First-principles data

Formula & Space group & Case & Theory & Remark & Result \\
\hline
Fe₅Si₂B & I4/mcm, #140 & (001)-oriented surface & RPBE & - & adsorption energy of O by RPBE -0.359 eV \\
Y₂PtGe & P2₁/m, #11 & (201̄)-oriented surface & r2SCAN & - & work function 3.3 eV \\
CeRu₂B & Pnma, #62 & - & r2SCAN & - & bulk modulus 142 GPa \\
pyrochlore erbium digermanate & - & - & HSE06 & without spin-orbit coupling & complexity factor of the electrons in HSE06 1; electron mass in HSE06, in the lightest direction 0.34 mₑ; electron mass in HSE06, in the heaviest direction 0.34 mₑ; least vertical distance from the electrons' band to the next, near its edge, in HSE06 1.5 eV; assured complexity factor of the electrons in HSE06 1; assured density-of-states mass of the electrons in HSE06 0.34 mₑ \\
Mg(BF4)F & C2/c & (110) surface & r2SCAN & - & surface energy 0.3 J/m2 \\
Nd4Bi3Te & I4/mmm & (001) surface & r2SCAN & - & adsorption energy of whole H2O in r2SCAN -0.81 eV \\
CdZn4S5 & P3m1 & - & HSE06+D3 & - & magnetic moment 0.0 μB/atom \\
SrRu₂Ga₂C & P4/mmm, #123 & - & r2SCAN & - & formation energy -0.4 eV/atom \\
Gd2NiRu3 & R-3m & - & r2SCAN & - & shear modulus 38 GPa; Young's modulus 106 GPa \\
V₄Ni₂P₃ & Amm2, #38 & - & r2SCAN & - & volume 12 Å³/atom \\
Fe6CoSi & R-3m & - & r2SCAN & - & density 7.64 g/cm³; energy above competing phases 22 meV/atom; cohesive energy 4.83 eV/atom; states at Fermi level 0.48 per eV per atom \\
Y₂₄AgAl₇O₄₈ & Cm, #8 & without spin polarization & r2SCAN & - & volume 13 Å³/atom \\
HfTe3 & P21/m & scheme: MBD-FI, parts: layers & HSE06+TS & - & exfoliation energy in HSE06+TS 29.5 meV/Å² \\
Ti₅C₄N & R3̄m, #166 & - & r2SCAN & - & volume 10 Å³/atom \\
Gd₆Ni₁₂Si₄H & Im3̄m, #229 & - & r2SCAN & - & density 8.70 g/cm³; cohesive energy 5.00 eV/atom; states at Fermi level 0.586 per eV per atom \\
BaSr4O5 & I4/m & - & r2SCAN & - & volume 18 Å³/atom \\